Simulation summary

Crystal & System & Functional & Remark & Activation energy of diffusion [eV] \\
\hline
added chlorine atom in amorphous Ta$_{75}$Si$_{25}$ & in one cell, at the highest saddle of the easiest endless path, with nearby atoms Si 2.34, Ta 2.37, Ta 2.38, Ta 2.40, Ta 2.80 Å away, without zero-point energy & PBEsol on rescaled r2SCAN geometries & not checked against measurements; the glass itself settled at a site, which makes this unsure; a most stable site has a host atom moved to another place, and a lower one may have been missed; for H in metallic glasses such barriers are mostly above the measured ones; a learned potential made the glass & 2.72 \\
an extra He atom in amorphous WSi2 & in one cell, at the highest saddle of the easiest endless path, with nearby atoms W 1.81, Si 2.23, W 2.38 Å away, without zero-point energy & PBEsol on rescaled r2SCAN geometries & not checked against measurements; a most stable site has a host atom moved to another place, and a lower one may have been missed; for H in metallic glasses such barriers are mostly above the measured ones; a learned potential made the glass & 2.18 \\
added bromine atom in amorphous TaN & averaged over cells, excluding ZPE & PBEsol on rescaled r2SCAN geometries & not checked against measurements; a saddle's energy may be too low, if the glass itself settled; a site's energy may be too low, if the glass itself settled; a most stable site has a host atom moved to another place, and a lower one may have been missed; a cell of the glass isn't fully settled; the settled glass's own saddles weren't calculated, which makes the barrier unsure; for H in metallic glasses such barriers are mostly above the measured ones; a learned potential made the glass & 5.08 \\
an extra C atom in amorphous W2N & in one cell, at the highest saddle of the easiest endless path, with nearby atoms W 1.97, W 2.05, W 2.13, W 2.13, W 2.13 Å away, without zero-point energy & RPBE on rescaled r2SCAN geometries & not checked against measurements; the glass itself settled at a site, which makes this unsure; a most stable site has a host atom moved to another place, and a lower one may have been missed; for H in metallic glasses such barriers are mostly above the measured ones; a learned potential made the glass & 2.90 \\
an extra Br atom in amorphous W2N & mean over cells, without zero-point energy & r2SCAN & not checked against measurements; a site's energy may be too low, if the glass itself settled; the glass itself settled at a saddle, which makes this unsure; a most stable site has a host atom moved to another place, and a lower one may have been missed; an unconverged hop may be higher; leaves out a cell with no converged saddle; for H in metallic glasses such barriers are mostly above the measured ones; a learned potential made the glass & 4.64 \\
an extra Ar atom in amorphous Ta2N & in one cell, at the highest saddle of the easiest endless path, with nearby atoms Ta 2.38, Ta 2.41, Ta 2.42, N 2.52, Ta 2.56, N 2.58, N 2.73 Å away, without zero-point energy & r2SCAN & not checked against measurements; the glass itself settled at a site, which makes this unsure; the chain of hops may not join up in DFT; for H in metallic glasses such barriers are mostly above the measured ones; a learned potential made the glass & 5.74 \\
added oxygen atom in amorphous Zr$_{41}$Si$_{11}$N$_{48}$ & one simulation cell, top saddle of the lowest-energy percolating diffusion path, with Zr at 2.04 Å, Zr at 2.06 Å and Si at 2.36 Å, ZPE neglected & PBEsol on rescaled r2SCAN geometries & not checked against measurements; a most stable site has a host atom moved to another place, and a lower one may have been missed; for H in metallic glasses such barriers are mostly above the measured ones; a learned potential made the glass & 2.22 \\
an extra O atom in amorphous Ni55W45 & mean over cells, without zero-point energy & RPBE on rescaled r2SCAN geometries & not checked against measurements; the glass itself settled at a site, which makes this unsure; a cell of the glass isn't fully settled; the settled glass's own saddles weren't calculated, which makes the barrier unsure; a most stable site has a host atom moved to another place, and a lower one may have been missed; for H in metallic glasses such barriers are mostly above the measured ones; a learned potential made the glass & 1.83 \\
added chlorine atom in amorphous TiN & averaged over cells, excluding ZPE & RPBE on rescaled r2SCAN geometries & not checked against measurements; the glass itself settled at a site, which makes this unsure; a most stable site has a host atom moved to another place, and a lower one may have been missed; one hop may have a higher saddle; an unconverged hop may be higher; a site's energy may be too low, if the glass itself settled; the chain of hops may not join up in DFT; for H in metallic glasses such barriers are mostly above the measured ones; a learned potential made the glass & 3.81 \\
an extra Ar atom in amorphous WN & in one cell, at the highest saddle of the easiest endless path, with nearby atoms W 2.22, N 2.35, N 2.41, W 2.47, N 2.54 Å away, without zero-point energy & r2SCAN & not checked against measurements; a most stable site has a host atom moved to another place, and a lower one may have been missed; for H in metallic glasses such barriers are mostly above the measured ones; a learned potential made the glass & 4.87 \\
added hydrogen atom in amorphous W$_{36}$Si$_{14}$N$_{50}$ & averaged over cells, excluding ZPE & r2SCAN & not checked against measurements; a site's energy may be too low, if the glass itself settled; for H in metallic glasses such barriers are mostly above the measured ones; a learned potential made the glass & 1.76 \\
added boron atom in amorphous Ti$_{42}$Si$_{8}$N$_{50}$ & averaged over cells, excluding ZPE & RPBE on rescaled r2SCAN geometries & not checked against measurements; a most stable site has a host atom moved to another place, and a lower one may have been missed; the glass itself settled at a site, which makes this unsure; a cell of the glass isn't fully settled; the settled glass's own saddles weren't calculated, which makes the barrier unsure; an unconverged hop may be higher; for H in metallic glasses such barriers are mostly above the measured ones; a learned potential made the glass & 2.88 \\
an extra He atom in amorphous Ti35Al15N50 & mean over cells, without zero-point energy & RPBE on rescaled r2SCAN geometries & not checked against measurements; the glass itself settled at a site, which makes this unsure; leaves out a cell with no converged saddle; for H in metallic glasses such barriers are mostly above the measured ones; a learned potential made the glass & 1.93 \\
added carbon atom in amorphous W$_{64}$B$_{20}$N$_{16}$ & one supercell, top saddle on the easiest periodic (endless) path, surrounded by W at 1.95, 1.97, 2.04, 2.48 Å, no zero-point energy & RPBE on rescaled r2SCAN geometries & not checked against measurements; a site's energy may be too low, if the glass itself settled; a most stable site has a host atom moved to another place, and a lower one may have been missed; for H in metallic glasses such barriers are mostly above the measured ones; a learned potential made the glass & 2.70 \\
added oxygen atom in amorphous Ru$_{72}$B$_{28}$ & in one cell, at the highest saddle of the easiest endless path, with nearby atoms B 1.41, Ru 2.00, Ru 2.13, Ru 2.33, Ru 2.45 Å away, without zero-point energy & RPBE on rescaled r2SCAN geometries & not checked against measurements; a most stable site has a host atom moved to another place, and a lower one may have been missed; an unconverged hop may be higher; for H in metallic glasses such barriers are mostly above the measured ones; a learned potential made the glass & 1.78 \\